Computed values

compound, space group, system, theory, remark, result
PbSnSeTe, R3m, "neutral vacant tellurium site, 28-atom simulation cell", DFT-PBE, doubtful, cell spin magnetic moment 0.161 μ_B; highest spin moment of any atom 0.007 μ_B
SbVS4, P-6m2, "substitutional titanium impurity at the vanadium site, 1 of 4 replaced", PBE+D3(BJ), doubtful, cell spin magnetic moment 3.262 μ_B; highest spin moment of any atom 0.966 μ_B
Y2Sc3N5, I4/mmm, "O substituting for N (next to 6 Sc), 20% O", rSCAN, doubtful, cell spin magnetic moment 0.063 μ_B; highest spin moment of any atom 0.043 μ_B
Ge3Si3N8, Pm, "neutral vacant silicon site (site 3 of 3), 28-atom simulation cell", DFT-PBE, doubtful, cell spin magnetic moment 4 μ_B
europium difluoride, Fm-3m, "substitutional yttrium impurity at the europium site, x_Y = 25%", HSE03, -, cell spin magnetic moment 21.93 μ_B; highest spin moment of any atom 6.789 μ_B
Ba3TiMoO8, R3m, "neutral Ba vacancy (10-fold site), 26-atom cell", DFT-PBE, "doubtful: the moment doesn't fit the electron count, so bands are partly filled on this k-mesh", cell spin magnetic moment 0.839 μ_B; highest spin moment of any atom 0.276 μ_B
RbAlSiO4, P6_3, "neutral vacant rubidium site, 42-atom simulation cell", DFT-PBE, -, cell spin magnetic moment 1 μ_B; highest spin moment of any atom 0.056 μ_B
KNaMg2As2, Pmm2, "substitutional silicon impurity at the arsenic site (site 2 of 2), biaxial ε∥ = -1.5% on (100), doping level 1/8", DFT-PBEsol, doubtful, cell spin magnetic moment 0.331 μ_B; highest spin moment of any atom 0.049 μ_B
WMoS4, R3m, "neutral vacant tungsten site, 24-atom simulation cell", DFT (LDA), doubtful, cell spin magnetic moment 0.000 μ_B
SiGe3N4O2, P1, "neutral N vacancy (site 1 of 4), 30-atom cell", DFT-PBEsol, doubtful, cell spin magnetic moment 1 μ_B
willemite-II silicon nitride, I-43d, "neutral vacant nitrogen site, 28-atom simulation cell", r2SCAN+D4, -, cell spin magnetic moment 1 μ_B; highest spin moment of any atom 0.103 μ_B
LaYO3, P3m1, "Ti substituting for Y, under -1.2% of biaxial strain in the (0001) plane, 25% Ti", WC, -, cell spin magnetic moment 1 μ_B; highest spin moment of any atom 0.320 μ_B
Sc2InAl2N5, Cm, "neutral vacant nitrogen site (next to 2 Al, 2 In and 2 Sc), 30-atom simulation cell", DFT-PBE, doubtful, cell spin magnetic moment 0.443 μ_B; highest spin moment of any atom 0.027 μ_B
magnesium metavanadate, C2/m, "neutral vacant oxygen site (3-fold site), 27-atom simulation cell", DFT-PBEsol, -, cell spin magnetic moment 2 μ_B; highest spin moment of any atom 1.384 μ_B
tungsten diselenide, P6_3/mmc, "neutral selenium-on-tungsten antisite, biaxial ε∥ = -1.2% on (0001), 24 atoms/cell", PBE+D3(BJ), "doubtful: the moment doesn't fit the electron count, so bands are partly filled on this k-mesh", cell spin magnetic moment 0.559 μ_B; highest spin moment of any atom 0.116 μ_B
KAlGeO4, P31c, "substitutional bismuth impurity at the germanium site, 1 of 6 replaced", mBJ, -, cell spin magnetic moment 1 μ_B; highest spin moment of any atom 0.282 μ_B